Calculated properties

PET-MAD-S 1.6 (machine-learned potential) run on hexagonal WVRu₆ (P-6m2) (remark: without LO-TO splitting) finished: highest optical phonon frequency at Γ = 258 1/cm
LDA run on tetragonal Cs₂TiBr₄Cl₂ (I4/mmm) finished: ΔEf = -1.9 eV/atom
LDA run on orthorhombic Br₃F (Cmc2₁), pressurized to 2 GPa finished: frequency of the lowest Γ-point optical mode (negative values denote imaginary frequencies) = 11.11 1/cm
r2SCAN run on rhombohedral RbCrF₆ (R-3) (remark: without LO-TO splitting) finished: highest optical phonon frequency at Γ = 661 1/cm
HSE06 run on tetragonal ordered In₀.₂₅Ga₀.₅Al₀.₂₅P (I-4) finished: theoretical electronic band gap = 2.3 eV
MACE-MPA-0 (machine-learned potential) run on monoclinic Cr₃Mo₂WB₆ (C2) finished: ΔEf = -0.5 eV/atom
optB88-vdW run on cubic IrIn₂ (Fm-3m) finished: frequency of the lowest Γ-point optical mode (negative values denote imaginary frequencies) = 132.8 1/cm
r²SCAN+SOC run on tetragonal ordered Ta₀.₂Nb₀.₈ (I4/m) finished: average volume per atom = 18 Å³ per atom
HSE06 run on cubic ordered Mg₀.₂₅Cd₀.₇₅S (P-43m) finished: average volume per atom = 25 Å³ per atom
HSE06 run on cubic BaSi₂ (P4₃32), +0.5% strain applied along the [001] axis finished: theoretical electronic band gap = 0.4 eV [experimental value: unstrained BaSi2 (orthorhombic): band gap 1.3 eV (polycrystal, resistivity vs temperature)]
PBEsol run on La2AgCd3 (P-6m2), on the lattice of La2AgIn3 finished: theoretical electronic band gap = 0.0 eV
r2SCAN run on rhombohedral Li₂AuInCl₆ (R3) finished: average volume per atom = 22 Å³ per atom
PBEsol run on tetragonal AgRhCo₄Al₆ (I4/mmm) finished: ΔEf = -0.6 eV/atom
PBEsol run on rhombohedral LuInB₂O₆ (R-3) finished: θD from elastic constants = 501.0 K
r2SCAN run on monoclinic HfTiRuPtSb₂ (Cc), +0.8% strain applied along the [010] axis (remark: doubtful) finished: ⟨ε∞⟩ = 16.78, static refractive index n(0) averaged over directions = 4.096
HSE06 run on trigonal AgAu₂Cu₉ (P-3m1) finished: theoretical electronic band gap = 0.0 eV